Computed values

According to HISS, Cu3LaLuSc in I4/mmm has a density of states within about 0.4 eV of the Fermi level of 0.608 states/eV per atom.